Task: estimate the r2SCAN result for Sb for Si in plane 2 (site 4, with 1 Ti and 4 Si as neighbours) at a contact of amorphous Ti0.50Si0.50 on Si, sample 15.
Answer: volume added by the dopant 9.77 Å³, energy left once the dopant is taken out 0.0014 eV and volume change left once the dopant is taken out, in size 0.084 Å³

Q: What does r2SCAN give for B_i in the a-Ti0.50Si0.50 layer of a contact to Si (site 3, coordination 1 Ti + 3 Si, sample 1)?
A: The volume added by the dopant is 1.66 Å³, the energy left once the dopant is taken out is 0.00045 eV and the volume change left once the dopant is taken out, in size is 0.035 Å³.

Task: estimate the r2SCAN result for the Si0.5Ge0.5/amorphous Ti0.50(Si,Ge)0.50 interface (sample 11) with S in place of Si at site 1 of layer 1 (neighboring atoms: 2 Ge and 2 Si).
Answer: volume added by the dopant -0.559 Å³, energy left once the dopant is taken out 0.00018 eV and volume change left once the dopant is taken out, in size 0.085 Å³

Task: estimate the r2SCAN result for the P-on-Si defect in atomic layer 4 (site 1, next to 4 Si atoms) of the Si/amorphous Ti0.50Si0.50 junction, sample 3.
Answer: volume added by the dopant 2.66 Å³, energy left once the dopant is taken out 0.0016 eV and volume change left once the dopant is taken out, in size 0.014 Å³

Q: What does r2SCAN give for the amorphous Ti0.50(Si,Ge)0.50 contact to Si0.5Ge0.5 with Si replaced by Se at film site 19 (neighbouring atoms 7 Ti, 1 Ge and 1 Si, wide sample 2)?
A: The volume added by the dopant is 3.72 Å³, the energy left once the dopant is taken out is 0.00037 eV and the volume change left once the dopant is taken out, in size is 0.057 Å³.

Q: What does r2SCAN give for Sb_Si at the a-Ti0.62(Si,Ge)0.38/Si0.5Ge0.5 contact (sample 3, plane 1, site 1, neighbors: 3 Ti, 2 Ge, 1 Si)?
A: The volume added by the dopant is 6.94 Å³, the energy left once the dopant is taken out is 0.00040 eV and the volume change left once the dopant is taken out, in size is 0.069 Å³.

Q: What does r2SCAN give for the Si/amorphous Ti0.50Si0.50 interface (sample 6) with Ga in place of Si at site 3 of layer 1 (neighboring atoms: 4 Ti and 2 Si)?
A: The volume added by the dopant is 4.47 Å³, the energy left once the dopant is taken out is 0.00050 eV and the volume change left once the dopant is taken out, in size is 0.18 Å³.

Q: What does r2SCAN give for the Si0.5Ge0.5/amorphous Ti0.50(Si,Ge)0.50 interface (sample 17) with In in place of Si at site 1 of layer 4 (neighboring atoms: 2 Ge and 2 Si)?
A: The volume added by the dopant is 4.50 Å³, the energy left once the dopant is taken out is 0.00075 eV and the volume change left once the dopant is taken out, in size is 0.46 Å³.

Q: What does r2SCAN give for an amorphous Ti0.33Si0.67 contact on Si (sample 1) with Al in place of the Si atom at site 3 in the film (adjacent to 5 Ti and 2 Si)?
A: The volume added by the dopant is -0.00473 Å³, the energy left once the dopant is taken out is 0.0011 eV and the volume change left once the dopant is taken out, in size is 0.30 Å³.

Q: What does r2SCAN give for the Si0.5Ge0.5/amorphous Ti0.33(Si,Ge)0.67 interface (sample 3) with As in place of Si at site 1 of layer 1 (neighboring atoms: 1 Ge and 3 Si)?
A: The volume added by the dopant is 1.32 Å³, the energy left once the dopant is taken out is 0.00037 eV and the volume change left once the dopant is taken out, in size is 0.13 Å³.

Q: What does r2SCAN give for the Si0.5Ge0.5/amorphous Ti0.33(Si,Ge)0.67 interface (sample 2) with Ga in place of Si at site 1 of layer 2 (neighboring atoms: 2 Ge and 2 Si)?
A: The volume added by the dopant is 0.338 Å³, the energy left once the dopant is taken out is 0.0013 eV and the volume change left once the dopant is taken out, in size is 0.15 Å³.

Q: What does r2SCAN give for the Si/amorphous Ti0.62Si0.38 interface (sample 2) with As in place of Si at site 4 of layer 2 (neighboring atoms: 1 Ti and 4 Si)?
A: The volume added by the dopant is 7.68 Å³, the energy left once the dopant is taken out is 0.00029 eV and the volume change left once the dopant is taken out, in size is 0.022 Å³.

Task: estimate the r2SCAN result for Sn_i in the a-Ti0.33Si0.67 layer of a contact to Si (site 2, coordination 2 Ti + 6 Si, sample 3).
Answer: volume added by the dopant 15.9 Å³, energy left once the dopant is taken out 0.0033 eV and volume change left once the dopant is taken out, in size 0.11 Å³

Task: estimate the r2SCAN result for substitutional P at Si site 4 of atomic layer 1, coordinated to 2 Ti and 3 Ge atoms, at an amorphous Ti0.62(Si,Ge)0.38 contact to Si0.5Ge0.5 (sample 1).
Answer: volume added by the dopant -0.688 Å³, energy left once the dopant is taken out 0.0011 eV and volume change left once the dopant is taken out, in size 0.18 Å³

Task: estimate the r2SCAN result for S_Si in the film at the a-Ti0.50Si0.50/Si interface (wide sample 9, site 8, coordination: 5 Ti, 3 Si).
Answer: volume added by the dopant 8.31 Å³, energy left once the dopant is taken out 0.32 eV and volume change left once the dopant is taken out, in size 4.1 Å³

Task: estimate the r2SCAN result for B_Si at the a-Ti0.50(Si,Ge)0.50/Si0.5Ge0.5 contact (sample 1, plane 1, site 1, neighbors: 1 Ti, 1 Ge, 3 Si).
Answer: volume added by the dopant -10.9 Å³, energy left once the dopant is taken out 0.00034 eV and volume change left once the dopant is taken out, in size 0.016 Å³

Q: What does r2SCAN give for substitutional C on Si site 11 (9 Ti neighbors) in the amorphous Ti0.62Si0.38 contact film on Si (sample 4)?
A: The volume added by the dopant is -0.213 Å³, the energy left once the dopant is taken out is -0.0014 eV and the volume change left once the dopant is taken out, in size is 0.29 Å³.